Computed values

crystal; space group; method; result
Ca2Cs3H7; I4/mmm, tetragonal; r2SCAN meta-GGA; "gap slope with pressure -35.5 meV/GPa; computed gap slope with log volume 0.67 eV; computed least direct gap slope with log volume 0.67 eV; hydrostatic bulk modulus 18.9 GPa"
ordered Ba0.25Sr0.75F2; Pm-3m, cubic; r2SCAN meta-GGA; energy of formation -4.2 eV per atom
In2Mg2S4Se; P-3m1, trigonal; r2SCAN+rVV10; "electron mass (in the ab plane) 0.20 m_e; electron mass (along c) 0.24 m_e"
Cs2KYbF6; Fm-3m; r2SCAN meta-GGA; "mean Bader charge (Cs) 0.92 e; mean Bader charge (K) 0.89 e; mean Bader charge (Yb) 2.29 e; mean Bader charge (F) -0.84 e"
Cl6HgIrTl; P312, trigonal; r2SCAN shifted to the HSE06 gap + SOC; "refractive index at 589 nm (across c) 2.17; refractive index at 589 nm (along c) 2.08"
FeV2(PO4)3; P-1; r2SCAN+U; "bulk over shear modulus 2.82; longitudinal sound speed 7.95 km/s; transverse sound speed 3.90 km/s; mean sound speed 4.38 km/s; Debye temperature 569 K; minimum lattice thermal conductivity 1.7 W/(m K)"
Ge3SnSr3; Cmcm, orthorhombic; r2SCAN meta-GGA; "reflectance (450 nm) 50 %; reflectance (550 nm) 48 %; reflectance (633 nm) 46 %; reflectance (650 nm) 46 %"
2H-tungsten(IV) telluride; P6_3/mmc, hexagonal; r2SCAN+rVV10; "electrons per atom (filled shells, W 5d) 5.2; band centre from the valence band top (filled shells, W 5d) -2.49 eV; electrons per atom (filled shells, Te 5s) 1.8; band centre from the valence band top (filled shells, Te 5s) -11.46 eV; electrons per atom (filled shells, Te 5p) 4.1; band centre from the valence band top (filled shells, Te 5p) -3.30 eV"